Calculated properties

- near-interface H interstitial in the o-Hf0.5Zr0.5O2(100)/a-SiO2 stack, interface 1, 2.3 Å deep in orthorhombic Hf0.5Zr0.5O2, binds 1 O when in charge state +1 and 1 Si when in charge state -1: TASK (remark: one site in one model; a metastable level in HSE06; the H stays a proton, with its electrons on the stack's own atoms; its depth differs with its charge; the same calculation in HSE06 missed its lab check) transition level above valence band of orthorhombic Hf0.5Zr0.5O2 (+1/0) 4.94 eV, transition level above valence band of orthorhombic Hf0.5Zr0.5O2 (0/-1) 0.78 eV
- rearranged form of amorphous HfO2 with F, then modified (added HF: 5.0 per nm²), recoil ejection of H from the surface, kick along the outward normal to the H atom, which has 1 H-F bond to the surface and lies 2.36 Å below the highest atom, 1.19 nm² cell at 0 K: r2SCAN molecular dynamics (remark: not checked against measurements; a learned potential made the glass; from the kinematics of one elastic head-on hit from behind, so not a sputtering threshold) minimum He ion energy to give the threshold recoil 9.85 eV, minimum Ne ion energy to give the threshold recoil 34.9 eV, minimum Ar ion energy to give the threshold recoil 65.9 eV, minimum Kr ion energy to give the threshold recoil 135 eV, minimum Xe ion energy to give the threshold recoil 209 eV, minimum electron energy to give the threshold recoil 2.90 keV
- interstitial H defect near the a-SiO2/β-Ga2O3 interface with (-201) orientation, 1.6 Å deep in the amorphous SiO2 measured from interface #2, number of bonds: 1 to O for charge +1 e, 1 to Ga for charge -1 e: DFT-HSE06 (remark: one site in one model; its depth differs with its charge; this method missed its lab check; includes rebonding) mass-weighted displacement ΔQ between the charge states (+1/-1) 7.9 amu^½ Å
- β-Si3N4(0001) (6.0 NH2/nm², 6.0 NH/nm²) after adding 5.3 HCl/nm², one impact of a neutral 50 eV Ar atom, polar angle 0°, aim 0.1 Å from highest Si, trajectory clearing an H at 4.1 Å above the top by 1.22 Å and an H at 3.1 Å above the top by 0.33 Å, T_slab = 0 K: RPBE on r2SCAN geometries (remark: not checked against measurements; a longer run might end differently; one trajectory, not a mean) lasting energy change (of the relaxed slab holding the Ar and whatever left it, at rest, over the untouched slab and the free projectile) 0.41 eV
- short-circuited TiN(111)/Hf0.5Zr0.5O2(001)/TiN(111) capacitor with a polar Pca2_1 film and N-terminated electrodes, 8 cation planes thick, ordered alloy, rock-salt TiN strained to fit the film, abrupt single-domain model, polarization counted from cubic fluorite, with 1/2 O added and 1/2 H added for each outermost cation at its top interface, polarized away from the top interface: PBEsol on r2SCAN+rVV10 geometries (remark: not checked against measurements; an electrode reconstructed) out-of-plane electric field in the film (negative if it opposes the polarization) 5.9 MV/cm
- cubic Y2O3 (Ia-3), interstitial O next to Al at the Y position (O(i)–Al(Y)), lowest formation energy configuration for each q: DD-r2SCAN (remark: not checked against measurements) transition level above valence band (0/-2) 3.05 eV, pressure coefficient of the transition level's height above the valence band (0/-2) 43 meV/GPa, pressure coefficient of the transition level's depth below the conduction band (0/-2) -14 meV/GPa
- polar orthorhombic (Pca21) HfO2 with Ba on 3.12% of the cation sites and Mo on 3.12% of the cation sites, stress-free, one quasi-random Hf30BaMoO64 cell: DFT-r2SCAN (remark: not checked against measurements) mean optical permittivity 4.83
- a-GeS2, reaction Ge-S + NH3 → Ge-NH2 + H-S of one molecule with one Ge-S bond, at one typical 2.22 Å bond of the attacked GeS4 unit, leaving S shared by 2 Ge with a bond angle of 100°, product-state values: r2SCAN+rVV10 (remark: a learned potential made the glass; other bonds change too) Bader charge of the attacked Ge 1.60 e, Bader charge of the leaving S -0.30 e, Bader charge of the molecule's N -1.35 e, Bader charge of the transferred H 0.00 e
- substitutional Y on the Ti site in amorphous TiSi, site-averaged: RPBE on r2SCAN geometries (remark: not checked against measurements; a learned potential made the glass) substitution energy (against bulk Y and bulk Ti) 0.53 eV
- S on the N site of a two-Si-coordinated N dangling bond near the Si2N2O/Si(001) interface, depth in a-Si2N2O = 0.4 Å, relative to interface 1: DFT-HSE06 (remark: one site in one model; its depth differs with its charge; this method missed its lab check) isotropic S-33 hyperfine coupling of the atom with the most spin (charge state +1) 12.8 MHz
- bixbyite In2O3, B at the O position (B(O)), q = +5, B relaxed into a vacancy–B_i-like complex, phonon–electron scattering omitted, n_def = 1 × 10^20 cm^-3: HSE06 (partly with r2SCAN force constants) + T-matrix and Boltzmann transport (remark: the same calculation in r2SCAN missed its lab check on dopants that give free carriers; the defect's scattering is probably a little low) lattice thermal conductivity at 300 K (with only the defect's force-constant change) 8.39 W/(m K)
- amorphous InGaZnO_x (In/Ga/Zn molar ratio 3/2/1), O atom (bonded to 3 In and 1 Zn; 2.98 Å from the defect) at an O vacancy (charge +2; the missing O was bonded to 1 In and 2 Ga; nearest metals Ga at 1.7 Å, In at 2.3 Å, Ga at 2.9 Å, Ga at 3.0 Å and In at 3.5 Å): HSE06 on r2SCAN geometries (remark: such values missed their lab check; a learned potential made the glass; the sign means little, as η is near 1) quadrupole coupling C_Q of ¹⁷O -2.08 MHz
- Pd2Al3 (P-3m1), free-standing 0.42 nm thick (11-20) film, 2 atomic layers thick, [1-100] transport direction, T = 300 K: PBEsol on rescaled r2SCAN geometries (remark: not checked against measurements) ballistic conductance per width 5.65 G₀/nm, ballistic conductance per cross-sectional area 1.04 ×10¹⁵ S/m², ratio to the bulk's ballistic conductance per area 1.83, ratio to the bulk's conductivity (at the same constant relaxation time) 1.16
- rutile SnO2 (P42/mnm), C at the O position (C(O)), total magnetic moment 0 μB for q = +6 and 1 μB for q = +5: DFT-HSE06 (remark: it has rearranged away from the named sites; the same atoms are lower as another defect; one charge is never the lowest (negative U); an unsure charge correction) mass-weighted displacement ΔQ between the charge states (+6/+5) 3.11 amu^½ Å, largest displacement of an atom between the charge states (+6/+5) 0.15 Å
- reaction SiH3N(CH3)2* → N(CH3)2* + SiH3* on Si-terminated TaSi2(10-12) precovered with 3.9 N(CH3)2 per nm², surface cell area 1.53 nm²: harmonic transition-state theory on optB88-vdW//rev-vdW-DF2 (remark: the same calculation in rev-vdW-DF2 missed its lab check on clean surfaces' barriers; an adsorbed state may be short-lived; it may split as it lands; the barrier may be far too high, as the path may not begin at the reactant's lowest pose; the layer rearranges into a higher form than its reference, and a lower one may exist; a lower path, on which other bonds change too, may exist; may be too fast, as any rise to the separated fragments isn't counted) log10 of the forward rate constant in s⁻¹ (200 °C) -3.5, log10 of the forward rate constant in s⁻¹ (300 °C) -1.2, log10 of the forward rate constant in s⁻¹ (400 °C) 0.4
- amorphous InGaZnO_x (In/Ga/Zn molar ratio 1/4/1), Ga atom (bonded to 4 O; 3.98 Å from the defect) at an O vacancy (charge 0; the missing O was bonded to 1 In and 2 Ga; nearest metals Ga at 1.8 Å, In at 1.8 Å, Ga at 2.6 Å, Ga at 3.3 Å and Ga at 3.3 Å): DFT-r2SCAN (remark: such values missed their lab check; a learned potential made the glass) quadrupole coupling C_Q of ⁷¹Ga 18.9 MHz, field-gradient asymmetry η 0.65
- the aqueous cleavage of the Si-O bond of SiF3-OAl(OH)3⁻ (a cluster model of a silicate of Al) by HF2⁻, 3 further explicit waters, etchant at 1 mol/L, associative path: LC-ωPBE-D3(BJ)/SMD//B3LYP-D4 (remark: this method missed its lab check; continuum solvation is poor at so high a charge; another path, with a much lower barrier, may be taken instead; the metal has fewer neighbors than in many solids, so may react far more easily than its film; the metal may hold too few waters; forms with a further bridge, which can be much lower, were left out) Gibbs energy barrier at 25 °C (largest rise from the reactants or any minimum reached first) 41.1 kJ/mol, log10 of the Eyring rate per bond in s⁻¹ (25 °C, 1 mol/L of etchant) 5.6
- amorphous In-Ga-O with In:Ga = 1:5, O atom (bonded to 3 Ga; 2.90 Å from the defect) at an O vacancy (charge 0; the missing O was bonded to 3 Ga; nearest metals Ga at 1.5 Å, Ga at 1.5 Å, Ga at 3.4 Å, Ga at 3.7 Å and Ga at 3.7 Å): LAK on r2SCAN geometries (remark: such values missed their lab check; a learned potential made the glass; includes a lasting rearrangement of the glass) quadrupole coupling C_Q of ¹⁷O 5.20 MHz
- a Si vacancy near the interface of HfSiO4 on Si(001), 0.4 Å into the Si from interface 1, the upper (001) face of Si against HfSiO4, at a site bonded to 2 O + 2 Si: HISS (remark: one site in one model; one charge is only metastable; includes a wider rearrangement of the stack; not converged with the cell's size; the same calculation in HSE06 missed its lab check) transition level above valence band of Si (0/-1) 1.76 eV, transition level above valence band of Si (0/-2) 1.50 eV
- amorphous Ga-Zn-O with Ga:Zn = 1:5, O atom (bonded to 1 Ga and 2 Zn; 2.68 Å from the defect) at interstitial H (charge -1; as a hydroxyl; nearest metals Zn at 2.4 Å, Zn at 2.4 Å, Zn at 2.5 Å, Ga at 2.6 Å and Zn at 2.8 Å): DFT-r2SCAN (remark: not checked against measurements; a learned potential made the glass; metals trap two of the electrons, and in HSE06 such forms are almost never as stable as charge +1; without the cell's charged background, about 0.2 eV higher per unit of positive charge; with the core hole its sign may differ) initial-state O 1s binding-energy shift (relative to its element's mean in the defect-free film) -0.47 eV, initial-state O 1s binding-energy shift (relative to the same atom without the defect) -0.33 eV
- the second transition state in the aqueous cleavage of the Si-O bond of SiF-O at a corner of the cube Si8O12, whose other corners bear H (a cluster model of SiO2) by water (helped by H3PO4), 3 further explicit waters, etchant at 1 mol/L, associative path; at this point: Si-O breaks and 2 H transfers: B3LYP-D4/C-PCM Si-O distance (bond to the leaving group) 1.904 Å, magnitude of the imaginary frequency 518 cm-1
- wurtzite GaN, Sc at the Ga position next to Mn at the Ga position (Sc(Ga)–Mn(Ga)), charge +2, spin 1, about Cs symmetry, nucleus: Mn with 4 N at 1.78 to 1.81 Å, part of the defect and with the most spin: DFT-HSE06 (remark: transition-metal guests' couplings missed their lab check; the orbital term is left out, and may be large) principal ⁵⁵Mn hyperfine value (smallest in size) -64.5 MHz, principal ⁵⁵Mn hyperfine value (middle in size) -68.8 MHz, principal ⁵⁵Mn hyperfine value (largest in size) -84.8 MHz, core-polarization part of the isotropic ⁵⁵Mn hyperfine coupling -270 MHz
- Si–O bond cleavage in Si(OSiH3)F2-OSiH3 (a cluster model of SiO2) by F⁻ in aqueous solution, 6 additional explicit water molecules, 1 M etchant, associative mechanism: LC-ωPBE-D3(BJ)/SMD//B3LYP-D4 (remark: this method missed its lab check) Gibbs energy of the reactant complex relative to the separated reactants (25 °C) 19.1 kJ/mol, Gibbs energy of the first intermediate relative to the separated reactants (adduct, 25 °C) -11.9 kJ/mol, Gibbs energy of the second transition state relative to the separated reactants (Si-O forms, 25 °C) 17.9 kJ/mol, Gibbs energy of the second intermediate relative to the separated reactants (adduct, 25 °C) 2.2 kJ/mol, Gibbs energy of the third transition state relative to the separated reactants (2 H transfers, 25 °C) 27.3 kJ/mol, Gibbs energy of the third intermediate relative to the separated reactants (adduct, 25 °C) 18.7 kJ/mol
- amorphous InGaZnO4, O atom (bonded to 2 In and 1 Zn; 3.94 Å from the defect) at an O vacancy (charge +2; the missing O was bonded to 4 Zn; nearest metals Zn at 2.3 Å, Zn at 2.4 Å, Zn at 2.4 Å, Zn at 3.3 Å and Zn at 3.4 Å): DFT-r2SCAN (remark: not checked against measurements; a learned potential made the glass; without the cell's charged background, about 0.2 eV higher per unit of positive charge; with the core hole its sign may differ) initial-state O 1s binding-energy shift (relative to its element's mean in the defect-free film) -0.30 eV, initial-state O 1s binding-energy shift (relative to the same atom without the defect) 0.20 eV
- fluorite CaF2, H in an interstitial position next to Y at the Ca position (H(i)–Y(Ca)), C_4v-symmetric defect with net charge 0: RPBE at r2SCAN's lattice bond length H-Y (at the defect) 2.200 Å
- HfSiO4 (I41/amd), P at the Si position next to P at the Si position (P(Si)–P(Si)), charge -1, spin 1/2, about C1 symmetry, nucleus: P with 4 O at 1.68 to 1.74 Å and 1 P at 2.23 Å, part of the defect and with the most spin: r2SCAN on HSE06 geometries (remark: this charge is never the stable one; the isotropic part lacks core polarization) isotropic ³¹P hyperfine coupling a 2714 MHz, axial ³¹P hyperfine coupling b (A∥ = a + 2b) 126 MHz
- OH⁻-mediated Ge–O cleavage of Ge(OH)3-OSiH3, a cluster model of oxidized SiGe, in aqueous solution, 4 additional explicit water molecules, 1 M etchant, associative mechanism: ωB97M-V/SMD//B3LYP-D4 (remark: this method missed its lab check) gas-phase electronic part of the Gibbs energy barrier at 25 °C 23.1 kJ/mol, continuum solvation part of the Gibbs energy barrier at 25 °C 12.2 kJ/mol, zero-point part of the Gibbs energy barrier at 25 °C -5.3 kJ/mol, thermal enthalpy part of the Gibbs energy barrier at 25 °C 0.1 kJ/mol, entropic (-TΔS) part of the Gibbs energy barrier at 25 °C -1.5 kJ/mol
- amorphous In-Zn oxide (In:Zn = 1:5), 78 O atoms, defect-free, quenched sample 4: r2SCAN with semicore states (remark: such values missed their lab check; a learned potential made the glass) mean size of the quadrupole coupling C_Q of ¹⁷O (over all) 2.46 MHz, mean size of the quadrupole coupling C_Q of ¹⁷O (over the 4 bonded to 3 metals) 3.94 MHz, mean size of the quadrupole coupling C_Q of ¹⁷O (over the 72 bonded to 4 metals) 2.40 MHz
- the reaction Ni(CH2CHCH2)Cp(g) + 3 Al(CH3)3(g) → NiAl(s) + Al(CH3)2Cp(g) + Al(CH2CHCH2)(CH3)2(g) + 5 CH3(g): r2SCAN+rVV10//rev-vdW-DF2 (remark: this method missed its lab check, putting depositions too far uphill) electronic reaction energy 5.87 eV, reaction free energy with each gas at 1 bar (200 °C) 3.60 eV, reaction free energy with each gas at 1 bar (300 °C) 3.21 eV, reaction free energy with each gas at 1 bar (400 °C) 2.81 eV
- monoclinic ZrO2 (P21/c), C on O's site next to Si on Zr's site, charge +3, at a 3-fold site of O, C1 symmetry: RPBE at r2SCAN's lattice mean distance from C to 2 O neighbours (for the defect's C) 1.358 Å, mean distance from Si to 2 O neighbours (for the defect's Si) 1.747 Å
- reaction Ru(CH3)Cp(CO)2* → Ru(cyclo[CCHCHCHCH])(CH3)(CO)2* + H* on Ru(0001) precovered with 10.1 H per nm², surface cell area 1.59 nm²: harmonic transition-state theory on r2SCAN+rVV10//rev-vdW-DF2 (remark: the same calculation in rev-vdW-DF2 missed its lab check on clean surfaces' barriers; the search may have missed a lower arrangement of the layer; may be too fast, as any rise to the separated fragments isn't counted) log10 of the forward rate constant in s⁻¹ (200 °C) 9.7, log10 of the forward rate constant in s⁻¹ (300 °C) 10.3, log10 of the forward rate constant in s⁻¹ (400 °C) 10.7, log10 of the reaction probability per collision from the gas (300 °C, if the layer doesn't block it) 0.0
- the reactant complex of the gas-phase insertion RuF5 + SiF2 → Ru(SiF3)F4, quartet: ωB97M-V//ωB97X-D3(BJ) (remark: not checked against measurements) enthalpy at 298 K relative to the separated reactants -180.1 kJ/mol